Calculated properties

## interstitial O near the interfaces of the HfO2/SiO2/Si(001) structure, 2.7 Å into the amorphous SiO2 from interface 2, the first interface of SiO2 with HfO2, bonded to 2 Si at charge -1, bonded to 2 Si at charge -2
TASK results
remark: one site in one model; shallow levels aren't counted; its rebonding leaves an atom further out short of a bond
stable charge state q for EF = EV (Si): -1 e
stable defect charge at the n-type limit of the Si gap (EF = E_CBM): -2 e

## Pt on Si's site near the interface of SiO2 on Si(001) (model 3), 3.4 Å deep in Si, measured from interface 1
DFT-r2SCAN results
remark: one site in one model; shallow levels aren't counted
stable charge state q for EF = EV (Si): 0.00 e
stable defect charge at the n-type limit of the Si gap (EF = E_CBM): -1 e